Computed values

Compound, Space group, System, Theory, Remark, Result, experiment
Ti3NbC2N2, Cmmm, "neutral V_Ti center (next to 2 C and 4 N), supercell of 32 atoms", LDA, -, density of states within about 0.4 eV of the Fermi level 0.302 states/eV per atom, -
CoNi2Sn4, C2/m, "(110) surface, 7.6 Å film", GAM, -, theoretical band gap 0.00 eV, -
ZnInF5 (zinc indium fluoride), C2/c, "neutral V_F center (site 3 of 3), supercell of 28 atoms", HSE06, -, theoretical widest gap near the Fermi level 3.385 eV; theoretical gap between filled and empty levels 1.042 eV; net spin moment of the cell 1 μB; largest spin moment on one atom 0.185 μB, -
Y4SiPTe2, P2/m, "As_Si center, sublattice concentration 1/4", r2SCAN+SOC, -, density of states within about 0.4 eV of the Fermi level 0.301 states/eV per atom, -
Cu2ZnSnSe4 (copper zinc tin selenide), I-42m, "In_Cu center, sublattice concentration 1/10", HSE06, doubtful, substitution energy 1.30 eV, -
tiemannite (HgSe), -, "Ir_Hg center, sublattice concentration 1/16", mBEEF, doubtful: it includes the strain energy of another functional's geometry, substitution energy 2.27 eV, -
intermetallic W6Ag(11-20), R-3, 11.9 Å thick film, vdW-DF-cx, doubtful: it includes the strain energy of another functional's geometry, surface energy 4.42 J/m2, -
intermetallic Au4In5Sn3, I-42m, "Hg_In center (site 3 of 3), x_Hg = 10%", r²SCAN, -, density of states within about 0.4 eV of the Fermi level 0.315 states/eV per atom, -
Zr3W3N4 (zirconium tungsten nitride), C2, "(100)-oriented surface, 15.7 Å thick film", r²SCAN, -, surface energy 2.06 J/m2, -
intermetallic AuCu2In4, -, "(100)-oriented slab, thickness t ≈ 11 Å (ordered-cell indices)", GGA-PBEsol, -, lattice constant a 4.294 Å; lattice constant b 9.226 Å; mean distance to the nearest neighbour 2.632 Å; height between the outermost atoms 9.977 Å, -
Sb2Se3(010), P2_1/m, 4.0 Å thick film, optB88-vdW, -, theoretical band gap 1.66 eV, bulk Sb2Se3 (Pnma): band gap = 1.15 eV
Sr3NiPbO6 (strontium nickel lead oxide), R-3c, "Se_O center, sublattice concentration 1/24", HSEsol, -, theoretical widest gap near the Fermi level 1.810 eV; theoretical gap between filled and empty levels 1.810 eV; net spin moment of the cell 8 μB; largest spin moment on one atom 1.696 μB, -